Relaxed structures from a DFT study of an O vacancy near the interface of Al2O3 on 4H-SiC(0001)

They can include metastable forms and reference structures, such as a clean host or a free molecule. Learned potentials proposed many of the starting structures, and made any amorphous part.

A reaction's end (Al50C75H6O80Si75, charge +2), relaxed in HSE06:
286
Lattice="11.0974 0 0 -0.4268 11.0892 0 0.2194 0.2714 24.2736" pbc="T T T"
C 8.166 0.783 0.126
C 10.313 3.066 0.224
C 7.302 3.731 0.217
C 4.27 4.423 0.181
C 6.473 6.641 0.23
C 0.431 8.191 0.215
C 8.674 8.899 0.247
C 5.577 9.613 0.184
C 0.047 0.076 0.288
C 5.163 1.502 0.318
C 3.418 7.497 0.268
C 2.577 10.463 0.279
C 2.203 2.322 0.374
C 1.279 5.216 0.365
C 9.45 5.961 0.429
Si 6.474 0.25 0.807
Si 8.596 2.506 0.795
Si 5.596 3.254 0.846
Si 4.728 6.175 0.768
Si 6.886 8.385 0.789
Si 0.449 1.825 0.884
Si 7.721 5.433 0.905
Si 1.696 6.994 0.867
Si 3.911 9.191 0.9
Si 0.864 9.885 0.889
Si 8.992 10.666 0.854
Si 3.48 1.057 0.987
Si 2.625 4.038 1.005
Si 9.904 7.682 0.989
Si 10.696 4.723 1.056
C 6.462 0.279 2.725
C 8.594 2.504 2.726
C 4.728 6.207 2.706
C 6.902 8.421 2.71
C 3.466 1.041 2.831
C 0.485 1.786 2.779
C 5.595 3.252 2.752
C 7.726 5.453 2.789
C 1.745 6.948 2.774
C 9.876 7.688 2.842
C 3.884 9.185 2.774
C 0.909 9.908 2.778
C 9.017 10.65 2.753
C 2.611 4.007 2.852
C 10.713 4.723 2.886
Si 5.181 7.929 3.35
Si 1.75 0.54 3.416
Si 9.865 1.285 3.387
Si 6.886 2.011 3.358
Si 3.907 2.771 3.432
Si 8.991 4.217 3.426
Si 6.012 4.979 3.382
Si 3.042 5.741 3.413
Si 8.155 7.185 3.399
Si 2.181 8.672 3.404
Si 10.295 9.422 3.411
Si 7.311 10.144 3.368
Si 4.337 10.892 3.406
Si 0.905 3.492 3.459
Si 0.056 6.46 3.456
C 1.758 0.535 5.309
C 9.871 1.282 5.292
C 6.882 2.012 5.269
C 3.902 2.757 5.318
C 0.911 3.489 5.338
C 9.007 4.229 5.314
C 6.019 4.978 5.285
C 3.044 5.721 5.311
C 0.058 6.452 5.334
C 8.159 7.19 5.293
C 5.176 7.929 5.264
C 2.187 8.666 5.3
C 10.3 9.417 5.3
C 7.31 10.142 5.272
C 4.324 10.886 5.297
Si 6.46 0.286 5.892
Si 3.468 1.028 5.917
Si 0.481 1.763 5.932
Si 8.582 2.506 5.907
Si 5.614 3.252 5.906
Si 2.62 3.99 5.931
Si 10.72 4.724 5.936
Si 7.729 5.468 5.911
Si 4.752 6.212 5.915
Si 1.765 6.945 5.936
Si 9.867 7.69 5.915
Si 6.88 8.419 5.9
Si 3.897 9.157 5.906
Si 0.91 9.896 5.921
Si 9.016 10.642 5.899
C 6.454 0.28 7.785
C 3.47 1.025 7.813
C 0.487 1.758 7.829
C 8.582 2.508 7.8
C 5.62 3.254 7.805
C 2.622 3.98 7.826
C 10.725 4.721 7.826
C 7.743 5.472 7.801
C 4.756 6.208 7.813
C 1.766 6.933 7.826
C 9.871 7.69 7.799
C 6.88 8.414 7.794
C 3.893 9.156 7.809
C 0.916 9.883 7.813
C 9.018 10.639 7.789
Si 8.16 0.777 8.387
Si 5.184 1.524 8.397
Si 2.2 2.256 8.448
Si 10.29 2.99 8.424
Si 7.324 3.764 8.433
Si 4.332 4.482 8.425
Si 1.34 5.207 8.448
Si 9.446 5.973 8.433
Si 6.468 6.689 8.443
Si 3.47 7.431 8.445
Si 0.479 8.156 8.441
Si 8.584 8.913 8.416
Si 5.604 9.637 8.416
Si 2.615 10.391 8.44
Si 10.732 11.108 8.421
C 8.15 0.776 10.279
C 5.19 1.536 10.292
C 10.275 2.977 10.319
C 4.332 4.471 10.327
C 9.466 5.99 10.314
C 6.478 6.68 10.343
C 0.485 8.136 10.343
C 8.576 8.921 10.303
C 5.598 9.628 10.325
C 10.737 11.088 10.317
C 2.208 2.251 10.394
C 7.334 3.785 10.364
C 1.345 5.186 10.356
C 3.464 7.426 10.354
C 2.614 10.398 10.359
Si 6.447 0.269 10.828
Si 3.511 1.026 10.944
Si 0.464 1.736 10.873
Si 8.556 2.491 10.873
Si 5.631 3.265 10.875
Si 2.635 3.988 10.947
Si 10.71 4.724 10.924
Si 4.77 6.203 10.938
Si 3.895 9.148 10.931
Si 9.002 10.636 10.862
Si 7.806 5.525 11.026
Si 1.758 6.9 10.96
Si 9.857 7.713 10.958
Si 6.883 8.4 10.97
Si 0.911 9.842 10.952
H 6.356 0.279 12.367
H 0.397 1.671 12.367
H 4.737 6.167 12.431
O 10.64 4.697 12.512
O 9.011 10.772 12.512
O 3.752 1.086 12.643
O 8.412 2.378 12.557
O 5.625 3.215 12.565
O 2.796 4.013 12.639
O 1.807 6.838 12.636
O 9.715 7.915 12.619
O 6.904 8.295 12.576
O 3.833 9.252 12.576
O 0.865 9.617 12.601
O 8.047 5.663 12.676
Al 9.756 1.177 13.531
Al 3.93 10.704 13.536
Al 4.045 2.987 13.575
Al 8.096 7.451 13.555
H 7.732 0.164 13.68
Al 6.894 2.612 13.746
Al 9.409 4.282 13.668
Al 1.806 8.388 13.736
Al 10.118 9.444 13.705
Al 2.529 5.443 13.935
O 10.322 2.721 14.139
O 10.497 11.166 14.324
O 7.841 0.823 14.399
O 5.216 2.067 14.631
O 7.816 3.811 14.628
O 8.623 8.971 14.612
O 2.592 10.107 14.598
O 3.943 4.449 14.741
O 2.791 7.106 14.751
O 0.347 8.721 14.818
O 2.037 1.731 14.852
Al 1.053 11.129 14.929
O 1.26 4.593 14.984
O 5.072 10.488 15.026
Al 0.71 2.86 15.08
O 9.783 5.339 15.067
O 7.61 6.845 15.223
Al 7.959 5.194 15.78
Al 6.574 11.15 15.815
Al 0.142 5.532 16.032
Al 3.785 9.62 16.085
Al 4.729 1.47 16.23
Al 8.117 8.394 16.227
Al 4.45 4.454 16.439
Al 2.807 7.192 16.515
O 10.945 2.417 16.618
O 0.542 10.743 16.628
O 6.253 4.402 16.75
O 0.965 6.921 16.694
Al 0.325 8.634 16.664
O 6.422 1.427 16.825
O 4.503 8.041 16.822
O 2.276 8.928 16.838
O 7.299 10.016 16.893
O 3.466 11.172 16.946
O 4.061 2.828 17.149
O 9.657 8.466 17.169
O 8.916 5.11 17.331
O 3.253 5.571 17.28
Al 0.213 1.025 17.647
Al 6.854 2.98 17.73
O 0.361 4.711 17.658
O 7.257 7.449 17.697
Al 10.047 3.592 17.766
Al 1.898 10.488 17.847
O 8.537 2.665 18.112
Al 5.602 7.795 18.224
O 1.87 1.132 18.368
Al 1.885 5.193 18.448
Al 8.636 6.53 18.381
O 9.622 11.215 18.535
Al 3.293 2.151 18.605
O 0.559 9.095 18.607
Al 7.105 10.312 18.706
O 5.519 9.499 18.884
Al 9.879 9.117 19.02
O 10.691 2.542 19.172
O 2.383 3.579 19.223
O 2.689 10.014 19.316
Al 9.131 1.45 19.409
O 6.145 3.485 19.363
O 9.818 7.27 19.443
O 7.365 0.825 19.515
O 4.611 1.197 19.462
O 5.335 6.482 19.525
O 8.155 9.289 19.619
O 1.688 6.461 19.697
Al 4.291 10.471 19.7
O 8.116 5.542 19.76
Al 1.766 8.446 19.841
Al 6.461 5.149 19.964
Al 1.018 2.845 20.132
Al 5.886 2.081 20.48
O 3.372 8.165 20.605
Al 9.421 6.304 20.94
O 10.181 9.732 20.924
O 1.513 1.371 21.049
Al 4.399 6.918 21.091
O 9.607 1.187 21.198
O 0.645 4.191 21.18
Al 1.49 5.819 21.443
Al 8.508 9.192 21.424
Al 11.14 0.274 21.503
O 1.347 9.109 21.52
O 4.497 10.344 21.453
O 4.397 2.56 21.601
O 3.405 5.481 21.609
O 11.017 6.851 21.746
O 8.27 7.408 21.724
O 7.191 2.347 21.784
O 6.436 5.156 21.788
O 5.721 7.891 21.861
O 9.234 4.702 22.012
O 7.261 10.375 21.962
Al 3.008 9.337 22.063
Al 2.969 1.44 22.15
Al 8.25 0.955 22.389
Al 7.647 3.965 22.527
Al 5.748 9.608 22.495
Al 3.923 4.073 22.628
Al 6.873 6.793 22.58
Al -0.002 8.516 22.556
Al 10.823 4.215 22.744
O 0.379 0.347 23.149
O 3.51 8.032 23.125
O 9.369 9.15 23.12
O 2.743 10.958 23.053
O 2.6 2.817 23.193
O 1.219 5.25 23.225
H 5.356 1.768 23.498
H 9.719 6.28 23.615

A reaction's end (Al50C75H6O80Si75, charge +2), relaxed in HSE06:
286
Lattice="11.0974 0 0 -0.4268 11.0892 0 0.2194 0.2714 24.2736" pbc="T T T"
C 8.168 0.781 0.129
C 10.315 3.064 0.226
C 7.305 3.729 0.217
C 4.274 4.421 0.181
C 6.475 6.639 0.23
C 0.432 8.189 0.217
C 8.675 8.896 0.248
C 5.577 9.611 0.186
C 0.048 0.074 0.29
C 5.167 1.5 0.321
C 3.419 7.498 0.272
C 2.578 10.463 0.279
C 2.206 2.32 0.375
C 1.281 5.215 0.365
C 9.454 5.96 0.429
Si 6.477 0.248 0.806
Si 8.599 2.504 0.792
Si 5.6 3.253 0.845
Si 4.731 6.173 0.765
Si 6.889 8.384 0.786
Si 0.453 1.824 0.882
Si 7.724 5.431 0.9
Si 1.698 6.993 0.867
Si 3.913 9.191 0.9
Si 0.868 9.883 0.886
Si 8.994 10.665 0.854
Si 3.484 1.056 0.986
Si 2.629 4.037 1.003
Si 9.908 7.68 0.989
Si 10.701 4.721 1.055
C 6.471 0.279 2.727
C 8.603 2.504 2.727
C 4.736 6.206 2.706
C 6.911 8.421 2.71
C 3.475 1.04 2.832
C 0.495 1.786 2.779
C 5.605 3.251 2.753
C 7.735 5.452 2.787
C 1.754 6.946 2.774
C 9.886 7.686 2.842
C 3.892 9.186 2.777
C 0.918 9.907 2.777
C 9.027 10.649 2.755
C 2.62 4.007 2.851
C 10.723 4.722 2.886
Si 5.19 7.928 3.345
Si 1.759 0.539 3.414
Si 9.876 1.285 3.384
Si 6.897 2.011 3.355
Si 3.917 2.772 3.43
Si 9.002 4.218 3.422
Si 6.022 4.979 3.379
Si 3.051 5.74 3.412
Si 8.166 7.184 3.394
Si 2.189 8.67 3.401
Si 10.306 9.421 3.406
Si 7.321 10.144 3.364
Si 4.348 10.892 3.404
Si 0.915 3.492 3.458
Si 0.067 6.458 3.454
C 1.773 0.535 5.31
C 9.889 1.284 5.29
C 6.899 2.014 5.273
C 3.916 2.759 5.319
C 0.927 3.489 5.34
C 9.024 4.231 5.31
C 6.034 4.98 5.284
C 3.057 5.722 5.311
C 0.074 6.451 5.334
C 8.177 7.189 5.287
C 5.191 7.928 5.26
C 2.199 8.665 5.298
C 10.317 9.416 5.296
C 7.327 10.144 5.273
C 4.34 10.887 5.3
Si 6.478 0.288 5.884
Si 3.483 1.03 5.912
Si 0.498 1.765 5.934
Si 8.604 2.512 5.9
Si 5.629 3.256 5.902
Si 2.636 3.992 5.934
Si 10.737 4.724 5.938
Si 7.746 5.469 5.906
Si 4.765 6.211 5.912
Si 1.779 6.944 5.938
Si 9.885 7.689 5.911
Si 6.898 8.416 5.884
Si 3.908 9.153 5.895
Si 0.925 9.896 5.92
Si 9.038 10.643 5.889
C 6.48 0.283 7.804
C 3.489 1.026 7.812
C 0.512 1.761 7.832
C 8.611 2.519 7.794
C 5.641 3.261 7.804
C 2.644 3.983 7.831
C 10.746 4.723 7.83
C 7.765 5.473 7.795
C 4.772 6.209 7.811
C 1.783 6.933 7.83
C 9.892 7.691 7.794
C 6.906 8.41 7.774
C 3.904 9.151 7.797
C 0.937 9.884 7.813
C 9.051 10.638 7.778
Si 8.22 0.789 8.352
Si 5.19 1.544 8.374
Si 10.32 2.994 8.437
Si 7.349 3.77 8.435
Si 4.352 4.485 8.434
Si 9.468 5.976 8.434
Si 6.486 6.688 8.43
Si 3.486 7.428 8.448
Si 0.497 8.159 8.446
Si 8.611 8.914 8.406
Si 5.617 9.608 8.366
Si 2.633 10.39 8.44
Si -0.335 11.114 8.43
Si 2.222 2.26 8.456
Si 1.359 5.208 8.457
C 8.206 0.787 10.256
C 5.222 1.54 10.306
C 10.306 2.975 10.332
C 4.365 4.47 10.338
C 9.486 5.996 10.312
C 6.494 6.691 10.319
C 0.503 8.142 10.349
C 8.601 8.928 10.287
C 5.619 9.616 10.281
C 10.767 11.096 10.325
C 2.251 2.251 10.39
C 7.363 3.795 10.358
C 1.366 5.185 10.368
C 3.484 7.431 10.36
C 2.638 10.397 10.355
Si 6.497 0.261 10.459
Si 0.509 1.742 10.915
Si 8.584 2.508 10.895
Si 5.678 3.277 10.908
Si 10.722 4.725 10.937
Si 4.796 6.21 10.94
Si 6.915 8.4 10.939
Si 3.914 9.157 10.933
Si 9.041 10.634 10.878
Si 3.535 1.014 10.964
Si 2.664 3.987 10.956
Si 7.819 5.546 11.019
Si 1.772 6.905 10.969
Si 9.873 7.717 10.965
Si 0.931 9.847 10.966
H 0.517 1.691 12.391
H 4.783 6.182 12.431
O 8.386 2.376 12.543
O 10.615 4.708 12.523
O 6.888 8.351 12.546
O 9.015 10.753 12.511
O 3.802 1.056 12.641
O 5.675 3.197 12.587
O 2.828 4.02 12.647
O 1.795 6.844 12.641
O 9.704 7.934 12.618
O 3.928 9.288 12.563
O 0.896 9.635 12.612
O 8.001 5.743 12.65
H 6.273 10.431 12.657
H 6.161 11.19 12.667
Al 8.052 7.455 13.549
Al 4.124 3.07 13.593
Al 3.867 10.687 13.585
Al 9.495 1.108 13.7
Al 9.433 4.236 13.708
Al 10.022 9.468 13.714
Al 1.74 8.367 13.774
Al 6.95 2.556 13.853
Al 2.502 5.428 13.962
O 10.287 2.666 14.119
O 10.371 11.142 14.398
O 7.842 1.056 14.538
O 7.812 3.883 14.603
O 8.558 8.959 14.606
O 2.553 10.037 14.613
O 5.194 2.114 14.675
O 3.944 4.494 14.754
O 2.733 7.088 14.768
O 0.293 8.759 14.828
O 1.96 1.63 14.867
Al 0.953 11.044 14.93
O 1.244 4.538 14.985
Al 0.668 2.79 15.068
O 9.791 5.339 15.073
O 5.01 10.553 15.066
O 7.578 6.848 15.224
Al 7.964 5.214 15.777
Al 6.601 11.221 15.767
Al 0.142 5.497 16.043
Al 3.757 9.622 16.122
Al 4.702 1.439 16.243
Al 8.068 8.409 16.231
Al 4.434 4.441 16.46
Al 2.774 7.186 16.533
O 10.901 2.408 16.625
O 0.926 6.915 16.687
Al 0.282 8.627 16.684
O 0.492 10.703 16.655
O 6.228 4.392 16.767
O 4.475 8.035 16.824
O 6.363 1.409 16.891
O 2.245 8.911 16.868
O 7.263 10.036 16.87
O 3.406 11.165 16.98
O 4.011 2.815 17.142
O 9.614 8.461 17.177
O 8.906 5.12 17.334
O 3.226 5.564 17.292
Al 0.172 1.007 17.637
Al 6.822 2.965 17.736
O 0.35 4.693 17.671
O 7.229 7.455 17.7
Al 10.02 3.588 17.777
Al 1.855 10.477 17.869
O 8.507 2.669 18.128
Al 5.578 7.796 18.225
O 1.818 1.124 18.382
Al 8.62 6.545 18.377
Al 1.872 5.171 18.463
O 9.582 11.216 18.542
Al 3.258 2.129 18.596
O 0.525 9.083 18.625
Al 7.073 10.329 18.683
O 5.489 9.503 18.877
Al 9.844 9.127 19.026
O 10.655 2.55 19.192
O 2.368 3.563 19.234
O 2.654 10.01 19.339
Al 9.105 1.458 19.422
O 6.124 3.481 19.374
O 7.332 0.83 19.54
O 4.576 1.193 19.473
O 5.318 6.479 19.526
O 9.793 7.281 19.452
O 8.117 9.302 19.618
O 1.67 6.449 19.702
Al 4.263 10.472 19.696
O 8.1 5.549 19.76
Al 1.737 8.437 19.851
Al 6.446 5.143 19.96
Al 0.998 2.832 20.133
Al 5.882 2.064 20.473
O 3.345 8.151 20.614
Al 9.405 6.305 20.938
O 10.158 9.734 20.922
O 1.5 1.366 21.057
Al 4.387 6.911 21.086
O 9.595 1.184 21.209
O 0.64 4.182 21.186
Al 1.482 5.81 21.444
Al 8.488 9.193 21.419
Al 11.128 0.269 21.507
O 1.327 9.109 21.531
O 4.482 10.333 21.45
O 4.399 2.552 21.611
O 3.398 5.475 21.614
O 11.005 6.844 21.749
O 8.258 7.41 21.728
O 7.183 2.344 21.793
O 6.426 5.153 21.79
O 5.706 7.884 21.863
O 9.224 4.701 22.013
O 7.248 10.372 21.976
Al 2.965 1.439 22.145
Al 2.994 9.333 22.061
Al 8.239 0.952 22.392
Al 7.638 3.962 22.523
Al 5.733 9.603 22.494
Al 3.927 4.066 22.624
Al 6.862 6.789 22.576
Al -0.016 8.508 22.559
Al 10.814 4.215 22.742
O 3.507 8.04 23.133
O 9.364 9.146 23.122
O 2.74 10.959 23.056
O 0.374 0.341 23.152
O 2.6 2.814 23.195
O 1.213 5.251 23.228
H 5.359 1.767 23.501
H 9.725 6.278 23.615
